{"compound": "monoclinic Hf2 N2 Ti1", "space_group": "#12", "system": "(001) facet, 5.6 Å film", "method": "DFT (PBEsol)", "E_surf [J m⁻²]": 2.5}
{"compound": "orthorhombic Ac2 Cl8 Cs1 K1", "space_group": "#74", "method": "DFT (PBEsol)", "remark": "doubtful", "mh* (harmonic average over directions) [m_e]": 4.546}
{"compound": "hexagonal Mo3 S6 Se2 Ta1", "space_group": "#187", "system": "neutral S vacancy (V_S) (site 2 of 3), 48-atom cell", "method": "rVV10", "DOS near EF (about ±0.4 eV) [states/eV per atom]": 0.284}
{"compound": "trigonal B1 La2 Pd6", "space_group": "#164", "method": "DFT (r2SCAN)", "calculated band gap Eg [eV]": 0.0}